Calculated properties

orthorhombic Na2NiVF7 (space group Imma, orthorhombic) was studied in DFT (r2SCAN), where its maximum local spin moment equals 1.860 μB.